Calculated properties

orthorhombic Zr3Co6AlIn2 (space group Immm); HSE; magnetic moment: 0.77 μB/atom